Task: estimate the r2SCAN result for Ca₂Sc₃S₆ in C2/m, monoclinic.
Answer: shear modulus 45.9 GPa, Young's modulus 112 GPa, Poisson ratio 0.22, density 2.87 g/cm³, hydrostatic bulk modulus 67.0 GPa and universal anisotropy index 0.36

Task: estimate the r²SCAN+rVV10 result for gallium bismuthide (GaBi) in Fm3̄m, cubic.
Answer: states at Fermi level with spin-orbit coupling 0.42 per eV per atom